Computed values

## a-In-Ga-O (cation ratio In:Ga = 1:5), Ga atom (bonded to 4 O; 3.67 Å from the defect) at an O vacancy holding two H (charge +2; as one H on metal and a hydroxyl; the missing O was bonded to 1 In and 2 Ga; nearest metals Ga at 1.8 Å, Ga at 1.9 Å, In at 2.5 Å, Ga at 3.2 Å and Ga at 3.6 Å)
LAK on r²SCAN geometries results
remark: such values missed their lab check; a learned potential made the glass; the sign means little, as η is near 1
quadrupole interaction constant C_Q of the ⁷¹Ga nucleus: -11.1 MHz

## amorphous InGaZnO_x (In/Ga/Zn molar ratio 2/3/1), Ga atom (bonded to 4 O; 3.25 Å from the defect) at an O vacancy with one H 6.0 Å away (charge -1; as H on metal; the missing O was bonded to 1 In and 2 Ga; the metals nearest to the vacant site are In at 2.0 Å, Zn at 2.3 Å, Ga at 2.5 Å, Ga at 3.0 Å and In at 3.1 Å)
r2SCAN results
remark: such values missed their lab check; a learned potential made the glass; it may ionize in a larger cell; metals trap two of the electrons, and in HSE06 such forms are almost never as stable as charge +1
quadrupole interaction constant C_Q of the ⁷¹Ga nucleus: -13.9 MHz
quadrupolar asymmetry: 0.72

## a-Ga-Zn-O (cation ratio Ga:Zn = 5:1), Ga atom (bonded to 6 O; 3.92 Å from the defect) at interstitial H (charge +1; as a hydroxyl; nearest metals Ga at 2.3 Å, Ga at 2.8 Å, Ga at 2.9 Å, Zn at 2.9 Å and Ga at 3.1 Å)
LAK on r²SCAN geometries results
remark: such values missed their lab check; a learned potential made the glass
quadrupole interaction constant C_Q of the ⁷¹Ga nucleus: 5.0 MHz

## a-Ga-Zn-O (cation ratio Ga:Zn = 1:2), Ga atom (bonded to 4 O at 1.83 to 2.05 Å), pristine structure from quench run 7
HSE06 on r²SCAN geometries results
remark: such values missed their lab check; a learned potential made the glass
quadrupole interaction constant C_Q of the ⁷¹Ga nucleus: 27.8 MHz

## a-In-Ga-O (cation ratio In:Ga = 1:2), Ga atom (bonded to 4 O; 3.15 Å from the defect) at an O vacancy holding two H (charge +2; as one H on metal and a hydroxyl; the missing O was bonded to 3 Ga; nearest metals Ga at 1.8 Å, Ga at 2.3 Å, Ga at 2.7 Å, Ga at 3.0 Å and Ga at 3.0 Å)
HSE06 on r²SCAN geometries results
remark: such values missed their lab check; a learned potential made the glass
quadrupole interaction constant C_Q of the ⁷¹Ga nucleus: -22.1 MHz

## a-Ga-Zn-O (cation ratio Ga:Zn = 2:1), Ga atom (bonded to 5 O; 3.91 Å from the defect) at an O vacancy holding one H (charge +1; as H on metal; the missing O was bonded to 2 Ga and 2 Zn; nearest metals Ga at 1.7 Å, Ga at 2.2 Å, Zn at 2.5 Å, Zn at 2.5 Å and Zn at 2.9 Å)
HSE06 on r²SCAN geometries results
remark: such values missed their lab check; a learned potential made the glass
quadrupole interaction constant C_Q of the ⁷¹Ga nucleus: 29.2 MHz

## amorphous InGaZnO_x (In/Ga/Zn molar ratio 1/4/1), Ga atom (bonded to 4 O; 3.39 Å from the defect) at an O vacancy (charge +2; the missing O was bonded to 1 In and 2 Ga; nearest metals Ga at 2.6 Å, In at 2.6 Å, Ga at 2.8 Å, Ga at 3.0 Å and Ga at 3.2 Å)
r2SCAN results
remark: such values missed their lab check; a learned potential made the glass
quadrupole interaction constant C_Q of the ⁷¹Ga nucleus: 15.8 MHz
quadrupolar asymmetry: 0.32

## amorphous In-Ga oxide (In:Ga = 2:1), Ga atom (bonded to 5 O; 3.88 Å from the defect) at an O vacancy holding one H (charge -1; as H on metal; the missing O was bonded to 1 In and 2 Ga; nearest metals In at 1.5 Å, Ga at 2.1 Å, Ga at 2.1 Å, In at 3.2 Å and Ga at 3.4 Å)
LAK on r²SCAN geometries results
remark: such values missed their lab check; a learned potential made the glass; the structure isn't a minimum in HSE06; it may ionize in a larger cell; metals trap two of the electrons, and in HSE06 such forms are almost never as stable as charge +1
quadrupole interaction constant C_Q of the ⁷¹Ga nucleus: 14.8 MHz

## amorphous InGaZnO_x (In/Ga/Zn molar ratio 1/2/1), Ga atom (neighbours O at 1.88, 1.88, 1.95, 2.02 and 2.08 Å; nearest metal Ga at 2.78 Å; 3.63 Å from the defect) at an O vacancy (charge +2; the missing O was bonded to 1 In and 3 Ga; nearest metals In at 2.0 Å, Ga at 2.3 Å, Ga at 2.3 Å, Ga at 2.6 Å and Ga at 3.4 Å)
LAK on r²SCAN geometries results
remark: such values missed their lab check; a learned potential made the glass; includes a lasting rearrangement of the glass
quadrupole interaction constant C_Q of the ⁷¹Ga nucleus: -16.2 MHz
quadrupolar asymmetry: 0.77

## a-Ga-Zn-O (cation ratio Ga:Zn = 1:1), Ga atom (bonded to 4 O; 2.36 Å from the defect) at an O vacancy holding two H (charge +2; as one H on metal and a hydroxyl; the missing O was bonded to 2 Ga and 1 Zn; nearest metals Zn at 1.7 Å, Ga at 1.8 Å, Ga at 3.0 Å, Ga at 3.1 Å and Ga at 3.6 Å)
LAK on r²SCAN geometries results
remark: such values missed their lab check; a learned potential made the glass; includes a lasting rearrangement of the glass
quadrupole interaction constant C_Q of the ⁷¹Ga nucleus: 18.1 MHz

## amorphous Ga2O3 (a-Ga2O3), Ga atom (neighbours O at 1.84, 1.88 and 1.98 Å; H at 1.61 and 1.78 Å; nearest metal Ga at 3.06 Å; 1.58 Å from the defect) at an O vacancy holding two H (charge 0; as two H on metals; the missing O was bonded to 3 Ga; nearest metals Ga at 1.6 Å, Ga at 2.0 Å, Ga at 2.1 Å, Ga at 3.0 Å and Ga at 3.6 Å)
LAK on r²SCAN geometries results
remark: such values missed their lab check; a learned potential made the glass
quadrupole interaction constant C_Q of the ⁷¹Ga nucleus: -14.5 MHz
quadrupolar asymmetry: 0.70

## InGaZnO4 quenched into the amorphous state at 3 K ps⁻¹, Ga atom (bonded to 4 O; 3.39 Å from the defect) at an O vacancy with one H 3.7 Å away (charge -1; as H on metal; the missing O was bonded to 1 In, 1 Ga and 2 Zn; the metals nearest to the vacant site are Ga at 1.2 Å, Ga at 1.7 Å, Ga at 2.8 Å, Zn at 3.0 Å and In at 3.3 Å)
r2SCAN results
remark: such values missed their lab check; a learned potential made the glass; it may ionize in a larger cell; metals trap two of the electrons, and in HSE06 such forms are almost never as stable as charge +1
quadrupole interaction constant C_Q of the ⁷¹Ga nucleus: -10.8 MHz
quadrupolar asymmetry: 0.61